Crystal & Symmetry & Method & Result \\
\hline
BaPtAl9 & P63/mmc & r2SCAN meta-GGA & V_zz(Pt) -3.31 ×10²¹ V/m²; (V_xx − V_yy)/V_zz at the Pt site 0.00 \\
GdNi2Hg & Pmma & r2SCAN meta-GGA & V_zz(Hg) -16.6 ×10²¹ V/m²; (V_xx − V_yy)/V_zz at the Hg site 0.91 \\
AuSn2 & Pnnm & r2SCAN meta-GGA & V_zz(Au) 14.8 ×10²¹ V/m²; (V_xx − V_yy)/V_zz at the Au site 0.61; Au quadrupolar coupling constant C_Q (absolute value) 196 MHz; highest-frequency Au NQR line 104 MHz \\
ZrTi2Au & Ama2 & r2SCAN meta-GGA & V_zz(Au) 1.46 ×10²¹ V/m²; (V_xx − V_yy)/V_zz at the Au site 0.50 \\